DFT results

formula & symmetry & theory & formation energy [eV atom⁻¹] \\
\hline
orthorhombic HfGe2SiO8 & Cmmm & DFT-PBEsol & -2.42 \\